Formula  Space group  Method  E_f [eV per atom]
HfZr3Al2C2  P3m1, no. 156  DFT-LDA  -0.72